HgZn3S2Se2 in R3m, -1% biaxial strain in the (0001) plane | DFT-PBEsol | V/N 22 Å³/atom
GeHfO3 in Pm-3m, at 9 GPa | hybrid DFT (HSE06) | V/N 13 Å³/atom
Ga2Al2B3As7 in R3m | PET-OMAD-S (machine-learned potential) | V/N 19 Å³/atom
AgVF6 in R-3 | TM | V/N 13 Å³/atom
In2Ga3Al3As8 in P3m1, P3m1 order with 20% unlike pairs | DFT-PBEsol | V/N 24 Å³/atom
Cu2CdGeSeS3 in Cm, Cm order with 67% unlike pairs | MACE-MPA-0 (machine-learned potential) | V/N 21 Å³/atom
NbVB6 in Cm | DFT (r2SCAN) | V/N 8 Å³/atom
Sr3Al2Ge2 in Immm, -1.5% biaxial strain in the (100) plane | DFT (r2SCAN) | V/N 28 Å³/atom
CuV3O8 in C2/m | DFT-PBEsol | V/N 13 Å³/atom
Ge4Si7C in P3m1 | r2SCAN+SOC | V/N 19 Å³/atom
SrLa2SnO6 in R-3 | hybrid DFT (HSE06) | V/N 16 Å³/atom
RbFeI3 in P63/mmc, spins parallel | DFT-PBEsol | V/N 35 Å³/atom
Ca4CdSn2 in R-3m, at 4 GPa | PET-MAD-S 1.6 (machine-learned potential) | V/N 28 Å³/atom
Ba2Co3O5 in Immm | DFT-PBEsol | V/N 13 Å³/atom
Ni2AuCuSn4 in P-3m1 | r2SCAN+rVV10 | V/N 18 Å³/atom
ZrMnCoSn in F-43m | DFT (r2SCAN) | V/N 15 Å³/atom
Fe4CoPb2 in R-3m | MACE-MPA-0 (machine-learned potential) | V/N 15 Å³/atom
VTiTaGe3 in Imm2 | optB88-vdW | V/N 17 Å³/atom
Pb5Sn2Te7 in Immm, Immm order with 43% unlike pairs | MACE-MPA-0 (machine-learned potential) | V/N 35 Å³/atom
GeClBr in C2/m | rev-vdW-DF2 | V/N 28 Å³/atom
NiC2N2SeS in Cm, spins parallel | r2SCAN+rVV10 | V/N 16 Å³/atom
CrPt6Au in P4/mmm, spins alternating (100) planes | DFT (r2SCAN) | V/N 15 Å³/atom
TlSe-type InGaSe2 in I4/mcm, at 0.5 GPa | DFT (LDA) | V/N 23 Å³/atom
Ni2Al in I4/mmm | SOGGA11 | V/N 12 Å³/atom